Task: estimate the r2SCAN+rVV10 result for BaBS3 (P1).
Answer: K0 31 GPa

Q: What does r2SCAN+U give for NiVO4 (Imma, orthorhombic)?
A: The K0 is 151 GPa.

Task: estimate the DFT-r2SCAN result for NiCu6Ga (I4/mmm).
Answer: K0 165 GPa

Task: estimate the DFT-r2SCAN result for MnSn3S6 (P21/m, monoclinic).
Answer: K0 44 GPa

Q: What does DFT-r2SCAN give for Ti3TaC (C2/m, monoclinic)?
A: The K0 is 162 GPa.

Task: estimate the DFT-r2SCAN result for Li2BeCl4 (Pnma).
Answer: K0 26 GPa

Q: What does DFT-r2SCAN give for MgAgIn (P-62m, hexagonal)?
A: The K0 is 61 GPa.

Q: What does DFT-r2SCAN give for PdPtAl (Pnma)?
A: The K0 is 201 GPa.